Calculated properties

wurtzite GaN with Zn on 16.7% of the cation sites and Ti on 16.7% of the cation sites, stress-free, one quasi-random Ga32Zn8Ti8N48 cell; r2SCAN+rVV10 (remark: not checked against measurements); lattice constant a 3.209 angstrom; unit-cell edge c 5.182 angstrom
H₂O on the bare TaC(100) surface, coverage 0.78 per nm², intact; RPBE (remark: the same calculation in r2SCAN+rVV10 missed its lab check); E_ads (negative for stable adsorption) -0.33 eV
SiH2I2 adsorbed on Si-terminated ZrSi2(021) (axes c < a < b); optB88-vdW//rev-vdW-DF2 (remark: the same calculation in rev-vdW-DF2 missed its lab check; some starts fell apart, so it may be short-lived); adsorption energy (negative values indicate binding) -0.73 eV; E_form (ref. HI(g), SiH₄(g), H₂(g)) -2.10 eV
a Si dangling bond (backed by two Si and one O) near the interface of La-doped HfO2/SiO2 on Si(001), 0.4 Å into the Si from interface 4, the lower (001) face of Si against SiO2, total charge 0, reaction: Si• + H2 → Si-H + H; r2SCAN + transition-state theory with a kT/h prefactor (remark: one path at one site in one model; the released atom ends up bonded, not free; the same calculation in HSE06 missed its lab check); log10 of the forward rate constant (s⁻¹) from the ZPE-corrected barrier at 125 °C 1.2; log10 of the forward rate constant (s⁻¹) from the ZPE-corrected barrier at 400 °C 6.2; log10 of the ZPE-corrected reverse rate constant in s⁻¹ at 125 °C -3.8; log10 of the ZPE-corrected reverse rate constant in s⁻¹ at 400 °C 3.3
gas-phase reaction SnCl2(NH3) → SnCl2 + NH3; a collision-limit estimate on ωB97M-V//PBE0-D3(BJ) (remark: not checked against measurements); log10 of the upper limit to the high-pressure-limit rate constant (s⁻¹) at 200 °C 7.0; log10 of the upper limit to the high-pressure-limit rate constant (s⁻¹) at 300 °C 8.7; log10 of the upper limit to the high-pressure-limit rate constant (s⁻¹) at 400 °C 9.9
the gas-phase reaction ZrEt4 + H2O → ZrEt3(OH) + C2H6; PBE0-D3(BJ) (remark: not checked against measurements; the reactants first form a complex; the barrier from the reactants' complex may be much higher); one-step barrier height in enthalpy at 298 K with respect to the free reactants -27.2 kJ mol⁻¹; entropic term ΔS‡ of the one-step barrier at 298 K and 1 bar, measured from separated reactants -182 J/(mol K)
tetragonal (P42/nmc) Hf₀.₂₅Zr₀.₇₅O₂ with uncompensated O vacancies on 4.69% of the O sites, stress-free, one quasi-random Zr24Hf8O61 cell; LDA (remark: not checked against measurements); minimum pseudocubic lattice parameter 5.014 angstrom; intermediate axis length of the pseudocubic unit cell 5.022 angstrom; largest pseudocubic lattice parameter 5.095 angstrom
MgO(100)-supported Au_3 cluster (bare support), unreacted with the surface; r2SCAN+rVV10 (remark: this method missed its lab check; the program warned about an electronic state; the flat form isn't level); energy of the heaped or upright form less the flat-lying form -0.27 eV
amorphous Si₃N₄ with 4.3×10¹⁴ cm⁻² NH₂ and 4.3×10¹⁴ cm⁻² NH, trimethylamine adsorbed, 1.16 nm² cell; transition-state theory on rev-vdW-DF2//r2SCAN+rVV10 (remark: not checked against measurements; one patch of a glass that a learned potential made; the slab has a lower form); Arrhenius Ea for molecular desorption at 250 °C 0.40 eV; log10 of the molecular desorption rate constant in s⁻¹ at 150 °C 10.9; log10 of the molecular desorption rate constant in s⁻¹ at 250 °C 11.9; log10 of the molecular desorption rate constant in s⁻¹ at 350 °C 12.5; log10 of the molecular desorption rate constant in s⁻¹ at 450 °C 12.9
bare Mo(110) slab, reacted MeSO3H (split into CH3OS (on Mo), O (on Mo) and OH (on Mo)), coverage 0.89 per nm²; r2SCAN on r2SCAN+rVV10 geometries (remark: other products may be lower); work function of the adsorbate-covered surface 4.00 eV
H transfer to the surface, SiHOC(CH₃)(CHC(CH₃)(O))* → SiOC(CH₃)(CHC(CH₃)(O))* + H*, on Ru(101̄5); optB88-vdW//rev-vdW-DF2 (remark: not checked against measurements; a bond is so stretched that an adsorbate may be little more than its pieces); reaction energy for separately adsorbed reactants and products -0.70 eV
CsCl-type osmium monosilicide, (110) top surface, current in that plane and perpendicular to [001], single crystal with fully diffuse surfaces; r2SCAN + a Boltzmann size-effect model (remark: not checked against measurements; its bulk resistivity comes from a calculation that missed its lab check); resistivity of a 5 nm wide square wire at 295 K 39.2 μΩ cm; resistivity of a 10 nm wide square wire at 295 K 22.3 μΩ cm; resistivity of a 20 nm wide square wire at 295 K 13.6 μΩ cm
GaAs [F-43m], recoiling As atom, bonded to 4 Ga, 144-atom cell at 0 K, kicked about 3° off [110], 33° from pointing at a bonded neighbour, on a line that passes 0.2 Å from the As atom 4.0 Å ahead; r2SCAN molecular dynamics; maximum excursion d_max of the primary knock-on atom (PKA) following a recoil of 6.91 eV 1.61 angstrom; maximum excursion d_max of the primary knock-on atom (PKA) following a recoil of 8.29 eV 1.86 angstrom; maximum excursion d_max of the primary knock-on atom (PKA) following a recoil of 9.95 eV 2.12 angstrom; maximum excursion d_max of the primary knock-on atom (PKA) following a recoil of 11.9 eV 2.45 angstrom; maximum excursion d_max of the primary knock-on atom (PKA) following a recoil of 14.3 eV 3.01 angstrom; maximum excursion d_max of the primary knock-on atom (PKA) following a recoil of 17.2 eV 4.89 angstrom
atomic H adsorbed on α-quartz SiO2(0001) with 9.7 F per nm², coverage 0.70 per nm²; r2SCAN+rVV10; Bader charge on the adsorbate (net, positive for electron loss) 0.02 e; ΔE_vac on adsorption -0.01 eV; absolute net spin population of the adsorbate from Hirshfeld analysis 0.90 μB
amorphous In-Ga mixed oxide with a molar In-to-Ga ratio of 1:5, Ga atom (neighbours O at 1.86, 1.89 and 1.89 Å; nearest metal Ga at 2.86 Å; 1.94 Å from the defect) with the most spin in its sphere at an O vacancy holding one H (charge 0; as H on metal; the missing O was bonded to 3 Ga; nearest metals Ga at 1.9 Å, Ga at 1.9 Å, Ga at 2.0 Å, Ga at 3.1 Å and Ga at 3.6 Å); r²SCAN (remark: a learned potential made the glass; this form is never the stable one in HSE06); local s spin magnetization inside the PAW sphere 0.196 electrons; p-orbital spin population in the atom's PAW sphere 0.152 electrons; d-orbital spin population in the atom's PAW sphere -0.005 electrons
splitting of adsorbed SiBr₂Cl₂ into adsorbed SiBr₂Cl and one chlorine adatom on the silicon-terminated (101̄1) plane of hexagonal MoSi₂; rev-vdW-DF2 (remark: this method missed its lab check); activation energy (Ea) relative to the adsorbed reactant state 0.75 eV; Ea,app (from the gas-phase reactant) 0.25 eV
monoclinic hafnium(IV) oxide [P2₁/c, No. 14], substitutional F impurity at the O site, threefold O site, charge -1, no free-carrier scattering, 1e20 defects/cm³, averaged over directions; r2SCAN + T-matrix and Boltzmann transport (remark: this method missed its lab check on dopants that give free carriers; the defect's scattering is probably a little low; the change in the bonds probably reaches beyond the atoms calculated; the host's anharmonic force constants fit less well than usual; sensitive to a small gap between the defect's levels); κ_lat at room temperature with the defect modeled as a pure force-constant perturbation 11.2 W/m·K
Zn(C₂H₅)₂(ads) on Ir(111); detailed balance with unit sticking on optB88-vdW//rev-vdW-DF2 (remark: the same calculation in rev-vdW-DF2 missed its lab check on binding energies; some starts fell apart, so it may be short-lived); desorption rate constant at 200 °C, log10(k/s⁻¹) -0.5; desorption rate constant at 300 °C, log10(k/s⁻¹) 2.8; desorption rate constant at 400 °C, log10(k/s⁻¹) 5.1
substitutional hydrogen on an oxygen site, H_O, in amorphous indium gallium zinc oxide (In:Ga:Zn = 1:1:2); r²SCAN (remark: a learned potential made the glass; not checked against measurements; the RPA puts such levels lower in energy; some of its traps are shallow in r2SCAN, and may ionise in a larger cell); standard deviation of the ε(+1/-1) transition level across defect sites 0.24 eV; transition energy E(+1/-1), standard deviation over sites, after any downhill jump in each charge state 0.27 eV
amorphous Al2O3 with 7.2 OH per nm², reaction O-[C4H12NSi]* + HfCl4 → O-HfCl3* + [C4H12NSi]Cl at a full inhibitor layer of bis(dimethylamino)dimethylsilane (bound by SiMe2(NMe2)2 + H* → SiC4H12N* + C2H7N; 1.8 per nm²), 1.11 nm² cell; ωB97M-V//r2SCAN+rVV10 (remark: not checked against measurements; one patch of a glass that a learned potential made; the slab has a lower form); E(adsorbed products) − E(separated reactants) -0.53 eV
first intermediate of Si–Ge bond scission in SiF₃-GeH₃ (SiGe cluster model) by HF in water, 3 further explicit waters, etchant at 1 mol/L, associative path; at this point: adduct; ωB97M-V/SMD//B3LYP-D4; Wiberg bond order between the central Si and the leaving Ge 0.89; central Si atomic charge (IAO) 1.72 e; leaving Ge atom charge (IAO) 0.12 e
S segregated at the Σ9 (221)[11̄0] symmetric tilt grain boundary in fcc Ag, one solute atom per 0.76 nm²; RPBE (remark: the same calculation in r2SCAN missed its lab check); energy change on moving the solute from a substitutional site in bulk Ag to the most stable segregation site -0.34 eV
Zn impurity at the coincidence-matched Cu(111)/Ta(110) (bcc) heterointerface, one solute atom per 0.78 nm², matched at 14:10 surface cells, rotated by 10.2°, Ta strained by 3.1% and -2.7%; r²SCAN (remark: this method missed its lab check; an idealized interface, with no sites tried inside the Ta; the conductor would break within itself first); solute-induced change in the work of separation per solute atom in the Rice-Wang model, solute on the Ta side after fracture (negative = embrittling) 0.10 eV; change in work of separation per area for cleavage that leaves the solute on tantalum 0.02 J m⁻²
Si-Si scission by HF₂⁻(aq) (Si model cluster: SiH₂F-SiH₃), 3 further explicit waters, etchant at 1 mol/L, associative path; PBE0-D3(BJ)/SMD//B3LYP-D4 (remark: this method missed its lab check; in ωB97M-V/SMD it lies below a neighboring minimum, so is no barrier from that side); ΔG(25 °C) for separated reactants → TS3 (H transfer accompanying Si–F formation) 66.9 kJ mol⁻¹; G_rel of the 4th TS (2 hydrogen transfers, 25 °C, zero at separated reactants) 40.9 kJ mol⁻¹
the reactant complex of the gas-phase ligand exchange AlH(CH3)2 + SiH2I2 → AlH(CH3)I + SiH2ICH3, singlet; PBE0-D3(BJ)//ωB97X-D3(BJ) (remark: not checked against measurements); enthalpy relative to the separated reactants at 298 K -31.4 kJ mol⁻¹
gas-phase reaction Rh(acac)(C2H4)2 → Rh(C2H4)2 + acac, acac: acetylacetonato; a collision-limit estimate on r2SCAN-D4//PBE0-D3(BJ) (remark: not checked against measurements); log10 of the upper limit to the high-pressure-limit rate constant (s⁻¹) at 200 °C -19.9; log10 of the upper limit to the high-pressure-limit rate constant (s⁻¹) at 300 °C -12.7; log10 of the upper limit to the high-pressure-limit rate constant (s⁻¹) at 400 °C -7.6
wurtzite Al₀.₇₅Sc₀.₂₅N alloyed with Y at 16.7% of the cation sites, (0001) film at -2% biaxial strain, one quasi-random Al28Sc12Y8N48 cell, uniform polarization reversal through the layered hexagonal structure; GGA-PBEsol; ½ΔP on switching, c-axis component 111.4 μC/cm²
interstitial molecular N₂ in amorphous InGaZnO₄ quenched at 3 K/ps, at a site beside a void where it rests at charge 0 as an N2 molecule, with N bonded to no metal, and N bonded to no metal, Fermi level at the conduction band minimum, against N2 gas; HSE06 (relaxed in HSE06) (remark: a learned potential made the glass; not checked against measurements; without dispersion; one site in one model); ΔEf (charge 0) 1.55 eV
amorphous Ga-Zn mixed oxide with a molar Ga-to-Zn ratio of 1:2, O atom (neighbours Ga at 1.88 Å (which has 4 O), Zn at 1.95 Å (4 O), Zn at 1.99 Å (4 O)), defect-free, quenched sample 2; r2SCAN ΔSCF (remark: not checked against measurements; a learned potential made the glass); O 1s XPS binding energy shift vs. the mean over O atoms in the defect-free film -0.59 eV
a regular O atom near the interface of amorphous HfO2 on amorphous InGaZn4O7, 2.0 Å into the amorphous InGaZn4O7 from interface 2, total charge +1, reaction: O-H → H on another O, sought towards the channel's middle; r2SCAN + harmonic transition-state theory (remark: one path at one site in one model; only H's modes are counted; no tunnelling; not checked against measurements); KIE (kH/kD) of the reverse reaction at 125 °C 3.6; KIE (kH/kD) of the reverse reaction at 400 °C 2.3
zincblende boron monophosphide [F4̄3m, No. 216], As interstitial defect; r²SCAN (remark: the spin is unsure; a lower state may be missing); unpaired electron count at charge +1 0.0; unpaired electron count at charge 0 1; unpaired electron count at charge -1 0.0; μ_As in the PAW sphere at defect charge state q = 0 0.08 μB
H-terminated Si(001)-(2×1), reaction SiHCl3(g) + H* → SiHCl2* + HCl(g) (exchange with a surface group; the two bonds swap partners) at a surface Si atom, 2.36 nm² cell; ωB97M-V//r2SCAN+rVV10 with a CCSD(T) cluster correction (remark: not checked against measurements); activation energy from the adsorbed state 2.18 eV; energy of the transition state above the separated reactants 1.80 eV; activation energy of the reverse reaction starting from the adsorbed products 1.46 eV; overall energy barrier including desorption (largest rise from any state to a later one) 2.18 eV